[GGA-PBEsol] α-Ti, +3% (0001) biaxial strain, out-of-plane dimension fixed: (ρλ)_ab = 11.85 10⁻¹⁶ Ω m², ρ0λ along c = 11.06 10⁻¹⁶ Ω m², mean in-plane stress σ∥ (positive = tensile) = 7.255 GPa
[GGA-PBEsol] NbCu2Ir (P4/mmm), on the lattice of NbRu2Ir: (ρλ)_ab = 6.506 10⁻¹⁶ Ω m², ρ0λ along c = 14.49 10⁻¹⁶ Ω m²
[GGA-PBE] fcc Ca, ε_biax = -1% in the (111) plane: (ρλ)_ab = 11.26 10⁻¹⁶ Ω m², ρ0λ along c = 11.69 10⁻¹⁶ Ω m², strain energy Es = 1.255 meV atom⁻¹, mean in-plane stress σ∥ (positive = tensile) = -0.535 GPa
[GGA-PBEsol] PdAgSn2 (P-3m1), in the unit cell of PdNiSn2: (ρλ)_ab = 9.181 10⁻¹⁶ Ω m², ρ0λ along c = 12.37 10⁻¹⁶ Ω m²
[r2SCAN meta-GGA] EuGe2-type BaSi2: (ρλ)_ab = 25.23 10⁻¹⁶ Ω m², ρ0λ along c = 33.41 10⁻¹⁶ Ω m²
[r2SCAN meta-GGA] TiRhIrAl (P4mm): (ρλ)_ab = 7.792 10⁻¹⁶ Ω m², ρ0λ along c = 37.87 10⁻¹⁶ Ω m²
[GGA-PBEsol] B2 CoAl, ε_biax = +0.8% in the (001) plane: (ρλ)_ab = 16.45 10⁻¹⁶ Ω m², ρ0λ along c = 18.40 10⁻¹⁶ Ω m², strain energy Es = 1.533 meV atom⁻¹, mean in-plane stress σ∥ (positive = tensile) = 2.667 GPa
[GGA-PBEsol] In (I4/mmm), under 0.5 GPa: (ρλ)_ab = 6.625 10⁻¹⁶ Ω m², ρ0λ along c = 7.459 10⁻¹⁶ Ω m²
[GGA-PBEsol] TiRuCN (P3m1): (ρλ)_ab = 10.13 10⁻¹⁶ Ω m², ρ0λ along c = 103.1 10⁻¹⁶ Ω m²
[GGA-PBEsol] TiWN (P3m1), on the lattice of TiWC: (ρλ)_ab = 10.15 10⁻¹⁶ Ω m², ρ0λ along c = 9.213 10⁻¹⁶ Ω m²
[r2SCAN meta-GGA] TiAgGa2 (P3m1), in the unit cell of TiAgAl2: (ρλ)_ab = 9.879 10⁻¹⁶ Ω m², ρ0λ along c = 18.14 10⁻¹⁶ Ω m²
[r2SCAN meta-GGA] sudburyite (PdSb) (P63/mmc): (ρλ)_ab = 10.12 10⁻¹⁶ Ω m², ρ0λ along c = 10.34 10⁻¹⁶ Ω m²